First-principles data

With RPA@r²SCAN, we obtain for CoSnGe (space group F-43m) a ΔE_mix vs. Fm3̄m CoSn₂ and Fm3̄m CoGe₂ of 46.31 meV per atom.